Relaxed structures from a DFT study of an O vacancy near the interface of amorphous HfO2 on monolayer WS2

They can include metastable forms and reference structures, such as a clean host or a free molecule. Learned potentials proposed many of the starting structures, and made any amorphous part.

A periodic cell (H8Hf46O95S32W16, charge +1, net moment 1 μB), relaxed in r2SCAN+rVV10:
197
Lattice="12.6808 0 0 0 10.9819 0 0 0 19.6542" pbc="T T T"
S 1.355 1.368 1.534
S 4.503 1.373 1.537
S 7.671 1.369 1.503
S 10.872 1.375 1.532
S 6.087 4.111 1.519
S 9.284 4.097 1.513
S 12.461 4.102 1.52
S 10.868 6.844 1.483
S 1.361 6.856 1.515
S 7.675 6.859 1.497
S 2.946 9.619 1.526
S 6.091 9.615 1.537
S 9.278 9.623 1.512
S 12.468 9.614 1.49
S 2.929 4.109 1.555
S 4.495 6.876 1.552
W 10.88 8.681 3.038
W 12.451 0.441 3.086
W 2.928 0.456 3.108
W 6.098 0.458 3.093
W 9.263 0.463 3.069
W 1.348 3.192 3.112
W 4.519 3.199 3.106
W 7.684 3.2 3.067
W 10.868 3.208 3.09
W 2.931 5.944 3.106
W 6.103 5.947 3.08
W 9.269 5.944 3.051
W 12.451 5.942 3.069
W 1.356 8.687 3.071
W 4.519 8.699 3.105
W 7.682 8.685 3.066
S 7.684 1.379 4.644
S 10.839 1.362 4.642
S 6.117 4.122 4.646
S 9.267 4.127 4.634
S 7.697 6.862 4.627
S 10.847 6.857 4.603
S 9.288 9.581 4.587
S 12.45 9.578 4.616
S 1.327 1.352 4.662
S 4.518 1.368 4.671
S 2.941 4.116 4.679
S 12.442 4.133 4.655
S 1.343 6.863 4.651
S 4.53 6.86 4.66
S 2.925 9.598 4.662
S 6.118 9.605 4.662
H 8.999 10.075 6.72
H 11.258 7.448 6.978
O 2.476 2.057 7.247
H 8.954 3.415 7.166
O 11.873 10.675 7.272
O 12.017 2.59 7.359
H 6.264 5.429 7.404
O 12.13 7.53 7.384
O 9.118 10.759 7.389
Hf 10.685 1.199 7.536
O 6.689 6.295 7.542
O 1.573 4.77 7.627
O 3.632 6.614 7.65
O 5.312 3.876 7.808
O 4.308 9.798 7.845
O 8.89 2.828 7.941
O 1.904 9.795 7.979
Hf 3.099 0.539 8.333
O 5.177 1.094 8.278
Hf 3.573 4.721 8.287
Hf 1.009 2.862 8.35
O 10.993 5.024 8.362
Hf 12.65 9.307 8.406
Hf 0.098 5.838 8.584
Hf 3.252 8.222 8.644
O 7.564 8.943 8.563
Hf 6.579 2.597 8.668
Hf 5.977 10.195 8.877
O 1.291 7.526 9.077
O 7.497 0.663 9.297
O 1.006 1.123 9.31
Hf 7.162 6.986 9.274
O 10.443 0.733 9.445
O 10.708 8.85 9.444
O 9.098 6.473 9.465
Hf 9.094 10.05 9.451
O 2.967 3.186 9.602
Hf 9.585 4.437 9.621
O 7.445 4.463 9.576
O 5.279 8.066 9.595
O 0.585 4.271 9.922
O 3.681 5.547 10.181
O 3.138 0.201 10.339
O 0.42 9.716 10.367
O 5.943 2.548 10.538
O 12.196 6.558 10.479
O 11.107 3.226 10.563
O 3.046 8.299 10.78
O 5.756 10.585 10.804
O 8.54 2.681 11.011
Hf 10.226 7.371 10.965
O 8.493 8.581 10.963
O 6.473 6.233 11.141
Hf 1.144 0.533 11.196
Hf 0.888 7.964 11.184
Hf 10.298 1.606 11.287
Hf 4.591 6.962 11.331
Hf 7.094 1.063 11.44
O 10.243 5.357 11.406
O 8.9 10.957 11.374
Hf 2.937 3.979 11.459
Hf 6.828 4.172 11.573
Hf 12.186 4.678 11.654
Hf 4.004 10.188 11.863
O 1.506 5.403 12.01
O 1.784 2.296 12.118
O 12.015 0.799 12.195
O 11.675 8.26 12.197
O 4.872 4.258 12.312
O 5.188 8.612 12.506
O 2.028 10.21 12.496
Hf 8.397 9.367 12.854
O 4.492 0.611 13.097
O 6.851 2.431 13.057
O 8.168 4.707 13.063
O 9.329 7.422 13.069
O 1.517 7.857 13.055
O 3.76 6.541 13.197
O 7.141 10.87 13.207
O 9.782 1.76 13.302
O 12.272 3.533 13.382
O 10.148 9.868 13.603
O 2.774 4.017 13.714
O 12.174 6.086 13.675
Hf 1.77 6.052 14.015
Hf 11.142 0.574 14.141
Hf 11.089 7.847 14.102
Hf 1.31 2.607 14.153
O 6.013 5.994 14.242
Hf 8.477 3.055 14.326
Hf 5.043 7.79 14.347
Hf 8.048 6.312 14.425
O 7.219 8.343 14.427
Hf 1.591 9.419 14.391
Hf 5.879 0.877 14.463
Hf 4.623 4.499 14.475
O 1.546 0.494 14.653
O 3.487 9.063 14.854
O 4.788 2.514 15.148
Hf 11.54 4.723 15.225
O 9.992 6.135 15.172
O 0.919 4.531 15.348
O 12.416 1.823 15.415
O 1.171 7.555 15.361
O 10.14 3.237 15.514
O 7.782 4.553 15.54
O 3.367 5.818 15.521
O 7.498 1.791 15.564
O 5.649 10.247 15.639
O 10.19 0.531 15.839
O 10.101 8.681 15.87
O 2.253 2.552 16.115
O 5.199 7.787 16.394
O 11.964 6.457 16.506
O 7.862 6.953 16.507
O 5.267 4.523 16.614
Hf 7.021 8.885 16.633
O 1.581 9.65 16.632
Hf 1.252 0.707 16.737
Hf 3.85 9.49 16.873
Hf 11.199 2.072 17.117
Hf 4.219 2.439 17.101
O 8.073 10.502 17.082
O 11.811 4.046 17.213
Hf 10.169 7.08 17.156
O 3.311 0.505 17.295
Hf 1.219 3.952 17.32
Hf 0.789 7.694 17.295
O 12.056 0.101 17.438
Hf 7.182 5.076 17.366
Hf 10.252 10.158 17.366
Hf 7.725 1.532 17.529
Hf 3.78 5.972 17.48
O 3.008 7.902 17.813
O 5.777 1.516 17.921
O 1.617 5.89 17.877
O 11.611 8.42 17.998
O 0.545 2.183 18.055
O 7.796 3.419 18.14
O 3.239 3.966 18.061
O 9.709 1.221 18.235
O 5.595 9.491 18.154
O 9.139 5.647 18.269
O 8.959 8.527 18.257
O 5.657 6.078 18.539
H 5.751 10.388 18.497
H 9.504 4.876 18.721
H 5.809 6.788 19.174
H 8.88 8.403 19.21

A periodic cell (H8Hf46O95S32W16, charge +2), relaxed in r2SCAN+rVV10:
197
Lattice="12.6808 0 0 0 10.9819 0 0 0 19.6542" pbc="T T T"
S 1.215 1.376 1.544
S 4.376 1.38 1.546
S 7.546 1.38 1.537
S 5.963 4.118 1.538
S 12.319 4.112 1.54
S 1.224 6.859 1.519
S 7.552 6.876 1.532
S 10.727 6.853 1.525
S 2.81 9.627 1.528
S 12.315 9.619 1.505
S 10.729 1.385 1.567
S 2.794 4.113 1.556
S 9.152 4.11 1.558
S 4.371 6.88 1.552
S 5.963 9.626 1.56
S 9.12 9.64 1.577
W 12.317 0.449 3.103
W 2.794 0.464 3.111
W 5.963 0.469 3.115
W 9.126 0.48 3.117
W 1.214 3.201 3.122
W 4.386 3.207 3.112
W 7.548 3.21 3.101
W 10.738 3.217 3.125
W 2.8 5.951 3.105
W 5.97 5.956 3.097
W 9.135 5.957 3.095
W 12.32 5.951 3.09
W 1.221 8.693 3.074
W 4.381 8.706 3.11
W 7.536 8.693 3.108
W 10.741 8.689 3.074
S 10.722 6.866 4.64
S 9.146 9.588 4.626
S 12.325 9.585 4.63
S 1.201 1.361 4.672
S 4.378 1.378 4.68
S 7.54 1.39 4.682
S 10.718 1.37 4.676
S 2.811 4.127 4.68
S 5.972 4.133 4.664
S 9.133 4.134 4.671
S 12.32 4.145 4.677
S 1.222 6.872 4.655
S 4.389 6.869 4.664
S 7.552 6.868 4.662
S 2.788 9.606 4.665
S 5.965 9.616 4.686
H 8.986 10.067 6.731
H 11.303 7.434 6.945
H 8.964 3.375 7.147
O 2.495 2.043 7.238
O 12.028 2.567 7.348
O 11.891 10.664 7.283
H 6.291 5.405 7.418
O 12.164 7.521 7.376
O 9.139 10.736 7.41
Hf 10.694 1.18 7.55
O 1.601 4.756 7.619
O 6.712 6.271 7.561
O 3.646 6.598 7.681
O 5.337 3.857 7.816
O 4.327 9.785 7.84
O 8.914 2.809 7.939
O 1.918 9.782 7.98
Hf 3.12 0.528 8.323
O 5.196 1.078 8.283
Hf 1.02 2.849 8.325
Hf 3.599 4.697 8.291
O 11.039 5.009 8.337
Hf 12.662 9.292 8.406
Hf 0.134 5.833 8.57
Hf 3.261 8.22 8.641
O 7.589 8.924 8.556
Hf 6.602 2.577 8.669
Hf 6.003 10.176 8.863
O 1.309 7.52 9.099
O 7.513 0.645 9.302
O 1.026 1.116 9.304
Hf 7.221 6.969 9.276
O 9.15 6.444 9.442
O 10.456 0.701 9.46
O 10.736 8.816 9.459
Hf 9.126 10.012 9.454
O 2.991 3.162 9.605
O 7.486 4.437 9.579
Hf 9.628 4.411 9.579
O 5.312 8.056 9.593
O 0.603 4.255 9.893
O 3.742 5.502 10.199
O 3.153 0.171 10.333
O 0.448 9.703 10.369
O 5.977 2.533 10.547
O 11.126 3.184 10.544
O 12.232 6.536 10.494
O 3.071 8.287 10.784
O 5.781 10.542 10.802
O 8.55 2.653 11.031
Hf 10.255 7.326 10.988
O 8.497 8.492 10.952
O 6.522 6.203 11.148
Hf 1.158 0.515 11.176
Hf 0.907 7.961 11.198
Hf 10.306 1.58 11.306
Hf 4.647 6.96 11.283
Hf 7.121 1.029 11.43
O 10.26 5.311 11.382
O 8.903 10.899 11.372
Hf 3.018 3.937 11.461
Hf 6.902 4.145 11.574
Hf 12.22 4.651 11.605
Hf 4.027 10.16 11.847
O 1.554 5.333 12.013
O 1.85 2.248 12.118
O 12.031 0.768 12.208
O 11.682 8.283 12.175
O 4.946 4.172 12.334
O 2.05 10.196 12.499
O 5.19 8.57 12.552
Hf 8.3 9.271 12.829
O 4.485 0.596 13.087
O 6.873 2.395 13.082
O 8.244 4.663 13.119
O 3.804 6.436 13.119
O 9.376 7.354 13.14
O 1.554 7.832 13.094
O 7.119 10.831 13.201
O 9.777 1.71 13.296
O 12.324 3.462 13.33
O 12.173 6.038 13.55
O 2.824 3.975 13.732
O 9.956 9.795 13.679
Hf 1.805 6.018 13.972
Hf 11.165 0.399 14.125
Hf 1.392 2.53 14.129
Hf 11.202 7.96 14.122
O 6.124 5.929 14.239
Hf 8.511 2.979 14.318
Hf 4.995 7.652 14.347
Hf 5.877 0.887 14.428
Hf 4.681 4.458 14.436
O 7.215 8.296 14.443
Hf 1.612 9.46 14.379
Hf 8.144 6.279 14.481
O 12.311 9.699 14.49
O 1.786 0.521 14.71
O 3.484 8.909 14.937
Hf 11.608 4.613 14.987
O 4.795 2.502 15.166
O 0.953 4.537 15.294
O 12.463 1.728 15.377
O 10.215 3.224 15.435
O 3.478 5.91 15.448
O 10.319 6.218 15.358
O 0.851 7.409 15.411
O 7.488 1.784 15.608
O 7.986 4.572 15.62
O 5.629 10.277 15.652
O 10.144 0.618 15.804
O 2.257 2.56 16.14
O 10.363 8.686 16.087
O 5.276 7.733 16.392
Hf 6.984 8.886 16.537
O 5.349 4.547 16.58
O 7.981 7.028 16.584
Hf 1.254 0.703 16.742
O 1.676 9.643 16.657
Hf 3.916 9.53 16.877
Hf 11.205 2.165 17.031
Hf 4.232 2.403 17.12
O 11.845 4.237 17.055
O 3.305 0.519 17.343
Hf 1.258 3.969 17.272
Hf 10.209 7.014 17.305
Hf 1.113 7.714 17.323
Hf 10.185 10.31 17.339
O 8.057 10.431 17.251
Hf 7.235 5.072 17.403
Hf 3.922 5.946 17.444
O 12.057 0.042 17.451
Hf 7.698 1.54 17.568
O 1.795 5.874 17.729
O 3.173 7.906 17.858
O 5.766 1.486 17.962
O 0.457 2.246 17.986
O 3.305 3.956 18.037
O 12.008 7.295 17.996
O 5.641 9.428 18.148
O 9.729 1.352 18.175
O 7.732 3.407 18.205
O 9.1 5.651 18.397
O 9.587 8.6 18.493
O 5.726 6.071 18.568
H 5.838 10.28 18.567
H 9.411 4.965 19.004
H 5.864 6.782 19.206
H 9.251 8.572 19.397

A periodic cell (H8Hf46O95S32W16), relaxed in r2SCAN+rVV10:
197
Lattice="12.6808 0 0 0 10.9819 0 0 0 19.6542" pbc="T T T"
S 1.367 1.398 1.527
S 4.515 1.403 1.532
S 7.683 1.398 1.499
S 10.883 1.403 1.523
S 6.099 4.14 1.515
S 9.294 4.125 1.508
S 12.473 4.13 1.516
S 1.374 6.883 1.511
S 4.508 6.903 1.547
S 7.686 6.886 1.492
S 10.88 6.871 1.477
S 2.958 9.648 1.52
S 6.103 9.645 1.532
S 12.48 9.642 1.482
S 9.29 9.653 1.502
S 2.941 4.139 1.552
W 9.281 5.972 3.045
W 10.891 8.71 3.03
W 2.939 0.485 3.102
W 6.109 0.487 3.089
W 9.276 0.491 3.063
W 12.462 0.47 3.078
W 1.359 3.221 3.108
W 4.531 3.228 3.102
W 7.696 3.229 3.063
W 10.879 3.234 3.086
W 2.944 5.973 3.103
W 6.114 5.976 3.076
W 12.463 5.97 3.065
W 1.368 8.715 3.066
W 4.53 8.727 3.1
W 7.695 8.715 3.059
S 7.697 1.407 4.639
S 10.852 1.389 4.637
S 6.129 4.152 4.643
S 9.28 4.155 4.629
S 1.354 6.892 4.647
S 7.709 6.891 4.622
S 10.857 6.887 4.596
S 9.301 9.61 4.58
S 12.46 9.607 4.609
S 1.337 1.38 4.656
S 4.53 1.397 4.667
S 2.952 4.144 4.676
S 12.453 4.16 4.652
S 4.542 6.89 4.657
S 2.936 9.627 4.657
S 6.131 9.634 4.656
H 9.014 10.091 6.719
H 11.213 7.432 7.018
O 2.481 2.046 7.239
H 8.984 3.408 7.18
O 11.862 10.662 7.274
O 12.029 2.579 7.351
H 6.276 5.423 7.438
O 12.102 7.513 7.383
O 9.117 10.78 7.385
Hf 10.69 1.199 7.576
O 1.574 4.769 7.624
O 6.694 6.294 7.56
O 3.627 6.617 7.646
O 5.311 3.871 7.806
O 4.294 9.792 7.841
O 8.912 2.806 7.942
O 1.889 9.782 7.973
Hf 3.085 0.526 8.337
O 5.161 1.088 8.281
Hf 1.019 2.858 8.349
Hf 3.576 4.723 8.288
O 10.982 4.997 8.361
Hf 12.632 9.291 8.411
O 7.554 8.956 8.53
Hf 0.082 5.822 8.587
Hf 3.237 8.219 8.649
Hf 6.573 2.586 8.68
Hf 5.963 10.194 8.881
O 1.276 7.516 9.069
O 7.486 0.664 9.291
O 1.02 1.115 9.304
Hf 7.176 7.015 9.283
O 10.691 8.839 9.437
Hf 9.086 10.049 9.45
O 10.45 0.719 9.472
O 9.093 6.443 9.465
O 2.959 3.191 9.596
O 7.452 4.419 9.578
Hf 9.586 4.408 9.639
O 5.277 8.076 9.594
O 0.562 4.257 9.909
O 3.694 5.543 10.174
O 3.142 0.183 10.341
O 0.414 9.713 10.361
O 5.931 2.536 10.544
O 12.179 6.547 10.473
O 11.098 3.2 10.596
O 3.036 8.286 10.778
O 5.752 10.575 10.807
O 8.451 8.557 10.919
O 8.536 2.659 11.034
Hf 10.202 7.352 10.984
O 6.478 6.223 11.125
Hf 1.145 0.528 11.2
Hf 0.863 7.956 11.186
Hf 4.597 6.966 11.325
Hf 10.293 1.58 11.352
O 10.239 5.34 11.412
O 8.88 10.935 11.365
Hf 7.087 1.054 11.452
Hf 2.943 3.979 11.463
Hf 6.831 4.159 11.578
Hf 12.186 4.673 11.659
Hf 4.001 10.183 11.885
O 1.512 5.399 11.984
O 1.786 2.297 12.109
O 12.036 0.783 12.214
O 11.642 8.261 12.168
O 4.875 4.253 12.307
O 5.197 8.605 12.507
O 2.025 10.214 12.497
Hf 8.339 9.322 12.837
O 9.289 7.409 13.042
O 4.501 0.623 13.089
O 6.844 2.425 13.062
O 8.178 4.682 13.055
O 1.484 7.865 13.05
O 3.744 6.55 13.17
O 7.125 10.861 13.208
O 9.806 1.698 13.335
O 12.283 3.547 13.383
O 12.183 6.106 13.644
O 10.068 9.84 13.58
O 2.785 4.013 13.707
Hf 1.783 6.057 14.003
Hf 11.12 7.92 14.111
Hf 11.231 0.404 14.171
Hf 1.316 2.604 14.155
O 6.007 5.977 14.221
Hf 8.518 3.019 14.309
Hf 8.047 6.298 14.411
Hf 5.012 7.774 14.355
O 7.191 8.334 14.428
Hf 1.529 9.435 14.388
Hf 5.884 0.881 14.469
Hf 4.64 4.476 14.473
O 1.603 0.519 14.655
O 3.505 9.09 14.852
O 4.786 2.505 15.158
Hf 11.546 4.756 15.185
O 9.973 6.126 15.162
O 0.928 4.553 15.335
O 12.432 1.809 15.414
O 1.347 7.529 15.379
O 10.157 3.26 15.508
O 7.775 4.526 15.525
O 3.411 5.813 15.5
O 7.513 1.783 15.559
O 5.673 10.275 15.669
O 10.209 0.532 15.83
O 9.946 8.688 15.879
O 2.255 2.577 16.12
O 11.962 6.579 16.366
O 5.215 7.788 16.391
O 7.842 6.929 16.496
O 5.268 4.506 16.624
Hf 7.053 8.887 16.617
O 1.596 9.671 16.645
Hf 1.243 0.722 16.736
Hf 3.86 9.508 16.853
Hf 11.198 2.104 17.091
Hf 4.214 2.457 17.112
Hf 10.144 7.09 17.119
O 8.071 10.519 17.135
O 11.81 4.113 17.189
Hf 0.792 7.736 17.249
O 3.311 0.525 17.303
Hf 1.216 3.985 17.306
Hf 7.179 5.068 17.345
Hf 10.256 10.166 17.352
O 12.055 0.136 17.479
Hf 7.725 1.546 17.527
Hf 3.783 6 17.463
O 3.031 7.92 17.819
O 5.776 1.549 17.936
O 1.595 5.929 17.855
O 0.534 2.228 18.045
O 11.578 8.439 17.966
O 3.23 4.001 18.065
O 9.712 1.269 18.218
O 7.801 3.432 18.158
O 5.617 9.46 18.154
O 9.14 5.658 18.263
O 8.927 8.51 18.254
O 5.653 6.092 18.536
H 5.792 10.345 18.514
H 9.51 4.871 18.678
H 5.817 6.886 19.06
H 8.822 8.334 19.194

A periodic cell (H8Hf46O95S32W16, charge +2), relaxed in HSE06+D3(BJ):
197
Lattice="12.6808 0 0 0 10.9819 0 0 0 19.6542" pbc="T T T"
S 5.905 4.043 1.549
S 1.159 6.785 1.533
S 2.746 9.547 1.541
S 12.248 9.544 1.53
S 1.15 1.297 1.554
S 4.318 1.3 1.554
S 7.491 1.302 1.557
S 10.665 1.307 1.587
S 2.732 4.035 1.558
S 9.091 4.042 1.573
S 12.253 4.039 1.552
S 4.313 6.801 1.561
S 7.493 6.803 1.559
S 10.665 6.784 1.551
S 5.904 9.543 1.574
S 9.053 9.556 1.61
W 2.733 0.387 3.106
W 5.901 0.389 3.113
W 9.066 0.402 3.128
W 12.258 0.376 3.108
W 1.153 3.125 3.113
W 4.323 3.129 3.103
W 7.487 3.135 3.102
W 10.676 3.144 3.124
W 2.738 5.873 3.096
W 5.907 5.877 3.099
W 9.075 5.883 3.107
W 12.259 5.877 3.092
W 1.158 8.618 3.078
W 4.318 8.628 3.108
W 7.47 8.615 3.123
W 10.678 8.615 3.092
S 5.904 4.052 4.648
S 1.165 6.794 4.639
S 4.321 6.789 4.647
S 10.667 6.789 4.642
S 2.727 9.531 4.648
S 9.08 9.514 4.633
S 12.268 9.515 4.626
S 1.148 1.29 4.657
S 4.316 1.303 4.659
S 7.474 1.315 4.67
S 10.664 1.302 4.665
S 2.747 4.049 4.654
S 9.072 4.056 4.66
S 12.264 4.068 4.659
S 7.486 6.786 4.658
S 5.894 9.541 4.675
H 9.008 10.085 6.723
H 11.336 7.447 6.919
H 8.966 3.388 7.131
O 2.494 2.052 7.233
O 11.906 10.682 7.276
O 12.035 2.58 7.353
H 6.306 5.428 7.446
O 12.184 7.544 7.362
O 9.158 10.745 7.405
Hf 10.709 1.192 7.542
O 1.619 4.779 7.626
O 6.737 6.287 7.574
O 3.649 6.625 7.7
O 5.351 3.893 7.835
O 8.923 2.833 7.924
O 4.334 9.817 7.85
O 1.928 9.809 7.977
Hf 3.122 0.552 8.325
O 5.207 1.106 8.285
Hf 1.033 2.873 8.316
Hf 3.613 4.729 8.311
O 11.05 5.053 8.333
Hf 12.673 9.314 8.4
Hf 0.148 5.861 8.569
Hf 3.267 8.254 8.639
O 7.594 8.96 8.567
Hf 6.611 2.605 8.674
Hf 6.01 10.214 8.867
O 1.31 7.557 9.096
O 7.522 0.668 9.304
O 1.058 1.151 9.31
Hf 7.233 7.01 9.277
O 9.153 6.466 9.449
O 10.463 0.723 9.454
O 10.748 8.835 9.451
Hf 9.141 10.037 9.451
O 2.991 3.202 9.611
O 7.517 4.432 9.59
Hf 9.651 4.441 9.572
O 5.323 8.081 9.592
O 0.587 4.279 9.876
O 3.762 5.515 10.219
O 3.167 0.187 10.337
O 0.457 9.737 10.363
O 12.26 6.562 10.497
O 5.999 2.555 10.553
O 11.123 3.211 10.554
O 3.083 8.307 10.772
O 5.794 10.565 10.804
Hf 10.277 7.351 10.976
O 8.526 8.518 10.955
O 8.562 2.66 11.054
O 6.527 6.218 11.128
Hf 1.182 0.539 11.177
Hf 0.92 8.002 11.196
Hf 10.319 1.599 11.306
Hf 4.66 6.99 11.278
Hf 7.137 1.05 11.433
O 10.286 5.343 11.372
O 8.918 10.919 11.369
Hf 3.049 3.952 11.478
Hf 6.922 4.161 11.577
Hf 12.239 4.676 11.6
Hf 4.046 10.189 11.854
O 1.573 5.326 12.016
O 1.876 2.266 12.127
O 12.05 0.797 12.203
O 11.695 8.3 12.171
O 4.974 4.183 12.348
O 2.067 10.213 12.496
O 5.187 8.587 12.553
Hf 8.325 9.298 12.829
O 4.516 0.623 13.084
O 6.898 2.412 13.089
O 8.258 4.685 13.125
O 3.827 6.447 13.116
O 9.387 7.383 13.145
O 1.579 7.849 13.081
O 7.138 10.851 13.197
O 9.808 1.731 13.296
O 12.351 3.499 13.331
O 12.2 6.072 13.562
O 2.852 3.994 13.737
O 9.98 9.819 13.675
Hf 1.831 6.038 13.964
Hf 11.196 0.419 14.117
Hf 1.412 2.555 14.13
Hf 11.204 7.987 14.114
O 6.145 5.958 14.238
Hf 8.542 3.003 14.316
Hf 5.005 7.668 14.347
Hf 5.904 0.92 14.422
Hf 4.705 4.485 14.438
O 7.23 8.321 14.441
Hf 1.632 9.469 14.378
Hf 8.158 6.303 14.485
O 12.33 9.709 14.482
O 1.788 0.534 14.709
O 3.514 8.951 14.93
Hf 11.638 4.645 14.986
O 4.824 2.528 15.175
O 0.982 4.561 15.291
O 12.487 1.758 15.368
O 10.242 3.26 15.425
O 3.513 5.942 15.441
O 10.348 6.253 15.364
O 0.927 7.438 15.405
O 7.516 1.811 15.605
O 8.01 4.603 15.62
O 5.656 10.316 15.656
O 10.177 0.651 15.792
O 2.277 2.576 16.134
O 10.378 8.717 16.087
O 5.295 7.773 16.388
Hf 6.995 8.924 16.528
O 5.375 4.587 16.575
O 8 7.063 16.588
Hf 1.277 0.725 16.736
O 1.7 9.664 16.66
Hf 3.937 9.552 16.874
Hf 11.236 2.189 17.019
O 11.879 4.246 17.043
Hf 4.251 2.413 17.121
O 3.324 0.54 17.342
Hf 1.284 3.988 17.266
Hf 10.224 7.061 17.308
Hf 1.149 7.729 17.317
Hf 10.208 10.349 17.329
O 8.086 10.452 17.256
O 12.078 0.081 17.445
Hf 7.261 5.097 17.405
Hf 3.948 5.963 17.442
Hf 7.72 1.566 17.565
O 1.829 5.89 17.728
O 3.197 7.925 17.854
O 5.791 1.513 17.963
O 0.487 2.267 17.978
O 3.329 3.974 18.023
O 12.039 7.299 17.962
O 5.659 9.476 18.141
O 9.75 1.38 18.157
O 7.753 3.43 18.197
O 9.117 5.687 18.401
O 9.672 8.657 18.516
H 5.845 10.338 18.533
O 5.745 6.077 18.573
H 9.426 5.011 19.012
H 5.888 6.727 19.265
H 9.33 8.667 19.416

A periodic cell (H8Hf46O95S32W16, charge +1, net moment 1 μB), relaxed in HSE06+D3(BJ):
197
Lattice="12.6808 0 0 0 10.9819 0 0 0 19.6542" pbc="T T T"
S 1.277 1.357 1.54
S 4.434 1.361 1.539
S 7.606 1.359 1.524
S 6.021 4.099 1.529
S 9.212 4.093 1.534
S 12.381 4.094 1.532
S 1.282 6.846 1.52
S 10.792 6.838 1.508
S 7.608 6.851 1.517
S 2.87 9.608 1.528
S 6.022 9.603 1.544
S 9.2 9.612 1.541
S 12.386 9.607 1.506
S 10.796 1.366 1.554
S 2.854 4.096 1.551
S 4.427 6.864 1.551
W 10.805 8.674 3.05
W 2.855 0.446 3.095
W 6.025 0.447 3.088
W 12.38 0.434 3.088
W 9.191 0.454 3.081
W 1.274 3.183 3.101
W 4.445 3.188 3.092
W 7.612 3.191 3.072
W 10.795 3.2 3.096
W 2.857 5.933 3.088
W 6.029 5.936 3.076
W 9.196 5.936 3.063
W 12.379 5.933 3.069
W 1.282 8.678 3.063
W 4.444 8.688 3.092
W 7.605 8.675 3.073
S 1.264 1.346 4.643
S 4.443 1.359 4.644
S 7.605 1.368 4.633
S 10.774 1.355 4.634
S 2.868 4.107 4.647
S 6.035 4.111 4.628
S 9.193 4.117 4.628
S 12.377 4.124 4.639
S 4.45 6.85 4.633
S 10.78 6.849 4.6
S 1.277 6.853 4.626
S 7.617 6.85 4.619
S 2.852 9.589 4.636
S 6.035 9.596 4.643
S 9.209 9.571 4.586
S 12.383 9.571 4.604
H 9.031 10.085 6.714
H 11.302 7.45 6.934
O 2.483 2.059 7.247
H 8.956 3.416 7.153
O 11.882 10.684 7.268
O 12.025 2.592 7.364
H 6.284 5.434 7.429
O 12.156 7.54 7.365
O 9.137 10.758 7.391
Hf 10.697 1.204 7.537
O 1.592 4.781 7.639
O 6.724 6.289 7.551
O 3.638 6.62 7.678
O 5.327 3.894 7.833
O 8.899 2.835 7.925
O 4.317 9.816 7.853
O 1.914 9.809 7.972
Hf 3.105 0.55 8.334
O 5.194 1.104 8.279
Hf 1.022 2.875 8.345
Hf 3.587 4.731 8.315
O 11.001 5.057 8.36
Hf 12.661 9.316 8.396
Hf 0.11 5.852 8.587
Hf 3.256 8.242 8.637
O 7.574 8.958 8.578
Hf 6.592 2.608 8.676
Hf 5.989 10.214 8.878
O 1.292 7.553 9.077
O 7.51 0.667 9.303
O 1.037 1.142 9.315
Hf 7.178 7.003 9.274
O 10.452 0.74 9.445
O 10.726 8.851 9.44
O 9.104 6.48 9.481
Hf 9.114 10.055 9.452
O 2.963 3.206 9.615
O 7.479 4.445 9.589
Hf 9.611 4.453 9.619
O 5.294 8.074 9.589
O 0.56 4.28 9.9
O 3.711 5.533 10.213
O 3.153 0.205 10.342
O 0.429 9.74 10.356
O 5.969 2.551 10.547
O 12.232 6.57 10.49
O 11.104 3.235 10.576
O 3.062 8.305 10.761
O 5.771 10.588 10.803
O 8.552 2.671 11.036
Hf 10.255 7.378 10.962
O 8.53 8.589 10.97
O 6.479 6.227 11.125
Hf 1.168 0.543 11.194
Hf 0.904 7.999 11.182
Hf 10.311 1.61 11.294
Hf 4.609 6.983 11.317
Hf 7.115 1.064 11.445
O 10.273 5.372 11.398
O 8.919 10.96 11.375
Hf 2.988 3.967 11.49
Hf 6.857 4.168 11.583
Hf 12.21 4.683 11.652
Hf 4.026 10.204 11.867
O 1.532 5.357 12.02
O 1.821 2.289 12.131
O 12.036 0.809 12.193
O 11.699 8.268 12.197
O 4.914 4.226 12.341
O 5.184 8.613 12.51
O 2.043 10.2 12.484
Hf 8.427 9.371 12.857
O 1.555 7.846 13.041
O 4.525 0.62 13.095
O 6.885 2.423 13.069
O 8.19 4.708 13.075
O 9.354 7.431 13.075
O 3.793 6.52 13.183
O 7.162 10.865 13.202
O 9.814 1.758 13.309
O 12.302 3.54 13.382
O 10.174 9.867 13.607
O 2.807 4.01 13.727
O 12.198 6.087 13.674
Hf 1.795 6.047 14.005
Hf 11.175 0.568 14.136
Hf 11.116 7.852 14.099
Hf 1.331 2.609 14.152
O 6.044 5.994 14.247
Hf 8.511 3.058 14.332
Hf 5.056 7.774 14.341
Hf 8.078 6.317 14.437
O 7.237 8.342 14.422
Hf 1.617 9.412 14.383
Hf 5.912 0.888 14.457
Hf 4.652 4.502 14.482
O 1.552 0.481 14.648
O 3.512 9.059 14.85
O 4.819 2.513 15.162
Hf 11.572 4.731 15.225
O 10.027 6.152 15.177
O 0.949 4.527 15.345
O 1.165 7.56 15.341
O 12.442 1.82 15.408
O 10.175 3.248 15.507
O 7.819 4.564 15.549
O 3.398 5.836 15.511
O 7.53 1.793 15.567
O 5.675 10.261 15.637
O 10.226 0.532 15.834
O 10.168 8.681 15.876
O 2.274 2.539 16.11
O 5.22 7.801 16.386
O 11.997 6.432 16.529
O 7.886 6.974 16.517
O 5.292 4.538 16.609
Hf 7.026 8.903 16.617
O 1.614 9.644 16.62
Hf 1.278 0.7 16.729
Hf 3.869 9.482 16.867
Hf 11.232 2.068 17.108
Hf 4.241 2.421 17.104
O 8.104 10.493 17.093
O 11.846 4.031 17.206
Hf 10.215 7.087 17.168
O 3.33 0.5 17.294
Hf 1.245 3.943 17.314
Hf 0.824 7.682 17.285
O 12.085 0.103 17.436
Hf 7.21 5.083 17.371
Hf 10.288 10.162 17.357
Hf 7.752 1.532 17.531
Hf 3.804 5.962 17.476
O 3.03 7.894 17.804
O 5.803 1.51 17.922
O 1.656 5.878 17.871
O 0.576 2.175 18.045
O 3.265 3.955 18.047
O 11.674 8.409 17.997
O 7.806 3.419 18.136
O 5.612 9.51 18.145
O 9.736 1.226 18.221
O 9.167 5.647 18.265
O 9.052 8.539 18.281
O 5.671 6.067 18.545
H 5.76 10.414 18.459
H 9.525 4.881 18.721
H 5.821 6.734 19.218
H 8.994 8.464 19.236
